{"formula": "Ge", "case": "interstitial Mn atom, at the measured lattice, charge +1, spin 2, about C3v symmetry, nucleus: Ge with 4 Ge at 2.43 to 2.44 Å, 5.02 Å from the atom with the most spin, mean of 3 alike", "xc": "HSE06", "remark": "the isotropic part lacks core polarization", "⁷³Ge isotropic HF parameter a [MHz]": -1.71, "uniaxial part (A∥ − A_iso)/2 of the Ge-73 hyperfine tensor [MHz]": -0.22}
{"formula": "α-quartz GeO2", "case": "P substitutional on Ge next to an Al substitutional on Ge, charge +1, spin 1/2, about C1 symmetry, nucleus: Ge with 4 O at 1.72 to 1.75 Å, 3.48 Å from the atom with the most spin", "xc": "DD-PBE0 on HSE06 geometries", "remark": "HSE06, which gave the structure, may spread the hole too far; the isotropic part lacks core polarization", "⁷³Ge isotropic HF parameter a [MHz]": 0.89, "uniaxial part (A∥ − A_iso)/2 of the Ge-73 hyperfine tensor [MHz]": -0.06}
{"formula": "zinc-blende SiGe", "sg": "F-43m", "case": "Cd on Si's site, an ordered alloy, charge -1, spin 1/2, about Cs symmetry, nucleus: Ge with 3 Si at 2.37 to 2.38 Å and 1 Cd at 2.63 Å, with the most spin", "xc": "PBEsol on HSE06 geometries", "remark": "sensitive to the k-mesh; the isotropic part lacks core polarization", "⁷³Ge isotropic HF parameter a [MHz]": -21.4, "uniaxial part (A∥ − A_iso)/2 of the Ge-73 hyperfine tensor [MHz]": -10.8}